Simulation summary

compound	space group	method	remark	result
orthorhombic CrNbZr	Imma	r2SCAN	With all its spins parallel, the crystal lies 131 meV per spin above this order in r2SCAN, which is far less than in the model. So its spins don't follow the model, and none of these values can be relied on	avg. spin mag. moment per Cr (own + induced) 1.49 μB
orthorhombic CoMgP	Pnma	r2SCAN	-	avg. spin mag. moment per Co (own + induced) 0.48 μB
K2Tl2IrO6	C2/m	r2SCAN	-	avg. spin mag. moment per Ir (own + induced) 0.99 μB
tetragonal GeMnO6Rh	P42nm	r²SCAN+U	-	avg. spin mag. moment per Mn (own + induced) 3 μB; avg. spin mag. moment per Rh (own + induced) 1 μB
monoclinic CrF9Mn2Tl3	C2/m	r²SCAN+U	-	avg. spin mag. moment per Mn (own + induced) 5 μB; avg. spin mag. moment per Cr (own + induced) 4 μB
Sc4FePt3	P4/mmm	r2SCAN	-	avg. spin mag. moment per Fe (own + induced) 1.35 μB
TiPtAl	P63/mmc	r2SCAN	-	avg. spin mag. moment per Ti (own + induced) 0.53 μB
orthorhombic CaCuO2	Pnma	r2SCAN	-	avg. spin mag. moment per Cu (own + induced) 0.72 μB
Sr2YRuO6	P21/c	r2SCAN	-	avg. spin mag. moment per Ru (own + induced) 2.92 μB
monoclinic Ba2NiO8P2	P21/c	r²SCAN+U	-	avg. spin mag. moment per Ni (own + induced) 2 μB
CsAgMoCl6	P312	r²SCAN+U+rVV10	-	avg. spin mag. moment per Mo (own + induced) 2 μB
orthorhombic Rb2CrCl5·H2O	Pnma	r²SCAN+U	-	avg. spin mag. moment per Cr (own + induced) 3 μB
triclinic F6SrW	P-1	r²SCAN+U	-	avg. spin mag. moment per W (own + induced) 2 μB
Tl2HgMnCl6	C2/m	r²SCAN+U+rVV10	-	avg. spin mag. moment per Mn (own + induced) 5 μB
tetragonal F6IrLi2	P42/mnm	r2SCAN	-	avg. spin mag. moment per Ir (own + induced) 1 μB
RaGd2CoO5	Immm	r²SCAN+U	-	avg. spin mag. moment per Gd (own + induced) 7 μB; avg. spin mag. moment per Co (own + induced) 3 μB
monoclinic Ca2NbO6W	P21/c	r2SCAN	-	avg. spin mag. moment per W (own + induced) 2.77 μB
trigonal Cu7Pt4Rh	P-3m1	r2SCAN	-	avg. spin mag. moment per Rh (own + induced) 0.54 μB
cubic F6HgPdTl2	Fm-3m	r2SCAN	-	avg. spin mag. moment per Pd (own + induced) 2 μB
orthorhombic CsF11Tc2	Ibam	r2SCAN	-	avg. spin mag. moment per Tc (own + induced) 2 μB
hexagonal EuH9Re	P63/mmc	r²SCAN+U	-	avg. spin mag. moment per Eu (own + induced) 7 μB
monoclinic IrLa2LiO6	P21/c	r2SCAN	-	avg. spin mag. moment per Ir (own + induced) 2 μB
triclinic FeMg7O16Si4	P-1	r²SCAN+U	-	avg. spin mag. moment per Fe (own + induced) 4 μB
Ti6PtZn	Pm-3	r2SCAN	-	avg. spin mag. moment per Ti (own + induced) 0.50 μB
orthorhombic BaMnSe3Zn	Cmcm	r²SCAN+rVV10	-	avg. spin mag. moment per Mn (own + induced) 5 μB
CsAgCo2Br6	C2/c	r²SCAN+U+rVV10	-	avg. spin mag. moment per Co (own + induced) 3 μB
LiOsF6	R-3	r2SCAN	-	avg. spin mag. moment per Os (own + induced) 3 μB
orthorhombic AlCoF6Fr	Imma	r²SCAN+U	-	avg. spin mag. moment per Co (own + induced) 3 μB
trigonal As4Cu2Mn2Sr3	P-3m1	r2SCAN	-	avg. spin mag. moment per Mn (own + induced) 4.68 μB
monoclinic DyO6RuSr2	P21/c	r2SCAN	-	avg. spin mag. moment per Ru (own + induced) 2.91 μB
Cs3RuCl6	C2/m	r²SCAN+rVV10	-	avg. spin mag. moment per Ru (own + induced) 1 μB
trigonal AcNiO6Tc	P312	r²SCAN+U	-	avg. spin mag. moment per Ni (own + induced) 2 μB